crystal & space group & theory & result \\
\hline
In2S5 & C2/m & LDA & electron effective mass 0.28 m_e \\
Heusler TiRu2Si & - & vdW-DF2 & shear modulus (Hill average) 106.4 GPa; Young's modulus (Hill average) 272.0 GPa; elastic constant C11 378.8 GPa; elastic constant C12 117.0 GPa; elastic constant C44 92.64 GPa; Poisson's ratio (Hill average) 0.278 \\